Simulation summary

r2SCAN shifted to the HSE06 gap gives Na2Cu(SO4)2·6H2O (space group P21/c) a direct-transition absorption onset at α = 1 × 10⁴ cm⁻¹ of 5.95 eV, a calculated absorption onset relative to the band gap of 1.23 eV, a direct-transition absorption onset at α = 10 × 10⁴ cm⁻¹ of 7.60 eV, an optical absorption coefficient for vertical transitions at a wavelength of 589 nm of 0.00 per μm and an ideal solar cell efficiency for a 0.5 μm thick absorber with direct absorption only of 0.0 %. r2SCAN gives orthorhombic Sc6Co5Ru intermetallic (space group Immm) an atomic volume of 15.6 Å^3/atom.